{"compound": "tetragonal Pb2CGe", "space_group": "No. 115", "method": "hybrid DFT (HSE06)", "remark": "doubtful: it includes the strain energy of another functional's geometry", "ΔHf [eV/atom]": 1.04}
{"compound": "rhombohedral copper gallium telluride", "space_group": "No. 166", "method": "DFT (PBEsol)", "in-plane ρλ product [10⁻¹⁶ Ω m²]": 9.458, "out-of-plane (c-axis) ρλ product [10⁻¹⁶ Ω m²]": 9.271}
{"compound": "trigonal lithium iodide", "space_group": "No. 164", "system": "+1% [1-100] uniaxial strain", "method": "rev-vdW-DF2", "calculated bandgap energy [eV]": 3.91, "measured": "unstrained LiI (Fm-3m): band gap 5.9 eV"}
{"compound": "tetragonal CaRu2GeAs", "space_group": "No. 107", "method": "HISS", "D(E) averaged from about 0.2 eV below to about 0.2 eV above EF [states/eV per atom]": 0.344}
{"compound": "tetragonal silicon tetrachloride", "space_group": "No. 121", "method": "HSE06+D3", "calculated smallest direct gap [eV]": 7.491}
{"compound": "2H-YCuO2", "system": "-0.8% [0001] uniaxial strain", "method": "DFT (PBEsol)", "V/N [Å³ per atom]": 15.0}
{"compound": "PbCl4", "space_group": "I-42m", "method": "r²SCAN+D3(BJ)", "ΔHf [eV/atom]": -0.84}
{"compound": "AgSb2", "space_group": "P-3m1", "method": "PET-MAD-S 1.6 (machine-learned potential)", "ΔHf [eV/atom]": 0.11}
{"compound": "rhombohedral K3ScCl6", "space_group": "No. 148", "system": "+2.4% uniaxial deformation along [0001], cell otherwise fixed", "method": "hybrid DFT (HSE06)", "remark": "without LO-TO splitting", "highest phonon wavenumber at q = 0 (without LO–TO splitting) [1/cm]": 277}
{"compound": "LaHfNi2Ge2", "space_group": "P-3m1", "system": "on the lattice of LaTiNi2Ge2", "method": "DFT (PBEsol)", "bulk resistivity at room temperature [micro-ohm cm]": 42.2}
{"compound": "trigonal BaIrPdO6", "space_group": "No. 149", "system": "(0001) biaxial strain, ε∥ = -2.4%, ε⊥ = 0", "method": "DFT (LDA)", "net spin moment [μB per atom]": 0.28}
{"compound": "In2AlGaP2Sb2", "space_group": "Pm", "method": "DFT (r2SCAN)", "calculated bandgap energy [eV]": 0.43}
{"compound": "cubic Cd3HgS4", "space_group": "No. 215", "method": "DFT (r2SCAN)", "calculated bandgap energy [eV]": 1.06}
{"compound": "tetragonal cesium tetrafluoroaluminate", "space_group": "No. 123", "method": "hybrid DFT (HSE06)", "crystallographic density Dx [g/cm^3]": 4.276, "average distance from each atom to its closest neighbor [Å]": 2.008, "unit-cell parameter a [Å]": 3.728, "c lattice constant [Å]": 6.590, "average nearest-neighbor distance at the 8-coordinate Cs site [Å]": 3.053}
{"compound": "monoclinic Ta2Nb2Au", "space_group": "No. 12", "method": "HISS", "calculated bandgap energy [eV]": 0.00}
{"compound": "rhombohedral FrKI2", "space_group": "No. 166", "method": "vdW-DF2", "lowest zone-centre optic mode frequency (negative when imaginary) [1/cm]": 46.42}
{"compound": "trigonal ZrSSe", "space_group": "No. 164", "system": "cell parameters taken from PtSSe", "method": "optB88-vdW", "D(E) averaged from about 0.2 eV below to about 0.2 eV above EF [states/eV per atom]": 0.168}
{"compound": "L12 Al3Y", "method": "rev-vdW-DF2", "D(E) averaged from about 0.2 eV below to about 0.2 eV above EF [states/eV per atom]": 0.318, "avg. Fermi velocity vF [10⁵ m/s]": 7.693}
{"compound": "full-Heusler Sr2AuBi", "system": "cell parameters taken from Sr2AuSb", "method": "hybrid DFT (HSE06)", "calculated smallest direct gap [eV]": 0.685}
{"compound": "monoclinic K2Cu2SeS", "space_group": "No. 12", "method": "r²SCAN0", "calculated bandgap energy [eV]": 2.35}
{"compound": "rhombohedral La3Au3Bi2SbH3", "space_group": "No. 146", "method": "rMS-RPBEl", "ΔHf [eV/atom]": -0.68}
{"compound": "tetragonal CdInAlTe4", "space_group": "No. 82", "system": "cell parameters taken from ZnInAlTe4", "method": "hybrid DFT (HSE06)", "remark": "without LO-TO splitting", "highest phonon wavenumber at q = 0 (without LO–TO splitting) [1/cm]": 328}
{"compound": "TaPd2", "space_group": "Immm", "method": "PET-OMAD-S (machine-learned potential)", "ΔHf [eV/atom]": -0.50}
{"compound": "CdB2SiO6", "space_group": "R-3", "method": "DFT (LDA)", "remark": "doubtful: it includes the strain energy of another functional's geometry", "ΔHf [eV/atom]": -2.61}